{"compound": "tetragonal Fe2PtPd", "space_group": "P4/mmm", "system": "+2.4% biaxial strain in the (001) plane", "method": "SevenNet-l3i5 (machine-learned potential)", "remark": "without LO-TO splitting", "ω_max(Γ) [cm⁻¹]": 201}